Calculated properties

Crystal; System; Functional; Remark; Minimum segregation energy over all sites, relative to a substitutional site in bulk NiSi (negative if bound) [eV]
Sn substituting for Ni at the (110) twin boundary in MnP-type NiSi; one solute atom per 0.68 nm²; r2SCAN; not checked against measurements; -0.80